First-principles data

Formula, System, Method, Remark, Change in defect formation energy at +2% biaxial strain in the (001) plane for charge state 0 [meV]
4H-SiC, "carbon vacancy neighboring phosphorus substituting for silicon (V_{C}–P_{Si}), most favourable atomic arrangement for each defect charge", HSE06, a charge isn't stable at this strain; not checked against measurements, 409